formula	symmetry	observed	functional	enthalpy of formation [eV per atom]
PtGaAl	#127	-	r²SCAN	-0.60
Mg$_3$ZrCu$_2$	#129	-	r²SCAN	-0.07
BaIr2In9	P6/mmm	-	r²SCAN	-0.40
beryllium fluoride	#140	BeF2 (phase not stated): formation enthalpy -241.2 kcal/mol (298 K)	HSE	-3.24
HfTiN$_2$Cl$_2$	#13	-	r²SCAN+rVV10	-2.01
LuZnSi	#187	-	r²SCAN	-0.62
FeAl$_3$O$_6$	#146	-	r²SCAN+U	-2.94
diamminenickel(II) iodide	#5	Ni(NH3)2I2 (phase not stated): formation enthalpy -350 kJ/mol (single crystal)	r²SCAN+rVV10	-0.41
MgAg4Ga4	R3c	-	GGA-PBE	-0.02
AcAl2Si2	P4/nmm	-	r²SCAN	-0.29
FeTiRuO$_6$	#4	-	r²SCAN+U	-2.01
Ti5InC4	R-3m	-	r²SCAN	-0.91